LDA gives TaCu2 (Fd-3m) a density of states within about 0.2 eV of the Fermi energy of 1.738 states/eV per atom.
r²SCAN gives La6GeBi2 (Amm2) a density of states within about 0.2 eV of the Fermi energy of 1.038 states/eV per atom.